First-principles data

According to DFT-PBEsol, monoclinic TaTe2Br2 (C2/m) (remark: without LO-TO splitting) has a highest Γ-point phonon frequency of 217 cm⁻¹. At the BLYP level, orthorhombic GaAl5Sr4 (Amm2) (remark: doubtful: it includes the strain energy of another functional's geometry) shows a ΔE_mix vs. Cmcm Sr2Ga3 and Cmcm Sr2Al3 of -8.583 meV per atom. According to PET-OMat-S (machine-learned potential), the point defect As_Fe^{0} in tetragonal ZrFeAs2 (P4/nmm) (32-atom cell, chemical potentials of the pure elements) has an E_f of 2.49 eV. According to HSE12, the (100) orthorhombic In2STe2 surface (Imm2) (8.7 Å thick) has a theoretical smallest direct gap of 2.560 eV. According to DFT-PBEsol, the point defect V_Mg^{0} (next to 2 Mg and 6 Pd) in rhombohedral Pd3Mg4 (R-3) (28-atom simulation cell, Pd-rich chemical potentials) has an E_f of -0.86 eV. According to DFT-HSE06, cubic ZnIrMnTi (F-43m) has a density of states N(E) averaged over approximately E_F ± 0.2 eV of 0.244 states/eV per atom, a spin polarization near the Fermi level of 95.69 % and a largest local magnetic moment (spin contribution) of 4.236 Bohr magnetons. According to r²SCAN+SOC, the point defect V_Ir^{0} in cubic InAgIrMg (F-43m) (32-atom cell, chemical potentials of the pure elements) (remark: doubtful) has an E_f of 0.13 eV. At the r²SCAN+rVV10 level, the point defect B_i^{0} in tetragonal Cu6YGe2 (P4/mmm) (36-atom cell, chemical potentials of the pure elements) shows an E_f of 1.51 eV. At the HLE17 level, orthorhombic Mg5SSe4 (Immm) shows a directionally averaged hole effective mass (harmonic mean) of 0.691 m_e. At the rVV10 level, L1₁-ordered CuPt shows a density of states N(E) averaged over approximately E_F ± 0.4 eV of 0.587 states/eV per atom. According to BLYP, the (11-20) trigonal CoAgK2H6 surface (P-3m1) (8.4 Å thick) (remark: doubtful: it includes the strain energy of another functional's geometry) has an E_surf of 0.26 J/m2. According to MACE-MPA-0 (machine-learned potential), monoclinic Ag4SrBa3As2Sb2 (Cm) has a polycrystalline shear modulus in the Voigt-Reuss-Hill approximation of 24.36 GPa, an E_Hill of 60.36 GPa, a largest normal-mode wavenumber at the simulation cell's Brillouin-zone center of 161.0 cm⁻¹, a ΔE_mix vs. P-6m2 Ba2Ag2AsSb and P-6m2 Sr2Ag2AsSb of 3.354 meV per atom, a ν (Hill average) of 0.239 and a speed of sound (longitudinal, polycrystalline) of 3.375 km s⁻¹. At the r²SCAN+D3(BJ)-ATM+SOC level, the (10-10) hexagonal GaLa6Sb2 surface (P-62m) (22.1 Å thick) shows a density of states N(E) averaged over approximately E_F ± 0.2 eV of 1.282 states/eV per atom. At the DFT-PBEsol level, the point defect O_C in GaTi2C MAX phase (substituted fraction x = 1/8) shows a ΔE_sub of -3.71 eV. According to DFT-r2SCAN, a slab model of the (10-10) surface of In2La6Sb (thickness t ≈ 8 Å (ordered-cell indices), Zn substitution at the outermost In sites) has a WF of 2.85 eV. At the DFT-HSE06 level, the (11-20) surface of TiWN2 (P3m1) (6.1 Å film) shows a WF of 3.73 eV. At the rVV10 level, a two-dimensional (2D) nanosheet of monoclinic W3NbS8 (Pm) (1-layer slab) shows a WF of 5.87 eV. At the DFT-HSE06 level, the point defect V_O^{0} (site 2 of 2) in monoclinic copper(II) chromate (CuCrO4) (C2/c) (36-atom cell, chemical potentials of the pure elements) (remark: doubtful: it includes the strain energy of another functional's geometry) shows an E_f of -2.24 eV. According to HISS, the point defect Sr_Tm in hexagonal thulium trihydride (TmH3) (P63/mmc) (substituted fraction x = 1/6) (remark: doubtful) has a density of states N(E) averaged over approximately E_F ± 0.4 eV of 0.051 states/eV per atom. According to DFT-PBEsol, the point defect As_S (next to 1 Ag, 2 Cr and 1 Ti) in orthorhombic TiCrAgS4 (I212121) (substituted fraction x = 1/16) has a ΔE_sub of 1.80 eV. At the DFT-r2SCAN level, the point defect O_i^{0} in rhombohedral AlFe3Y2 (R-3m) (24-atom cell, chemical potentials of the pure elements) shows an E_f of -3.56 eV. At the DFT-HSE06 level, the (010) surface of Be2ZnSe3 (Cc) (5.6 Å film) shows a theoretical E_gap of 3.01 eV. According to HSE12s, orthorhombic Pt3Co2La (Cmmm) has a density of states N(E) averaged over approximately E_F ± 0.4 eV of 0.332 states/eV per atom, a spin polarization near the Fermi level of -18.99 % and a largest local magnetic moment (spin contribution) of 2.595 Bohr magnetons. At the AM05 level, the (001) surface of Ca8PtIn2 (C2/m) (6.7 Å film) shows a density of states N(E) averaged over approximately E_F ± 0.2 eV of 1.009 states/eV per atom.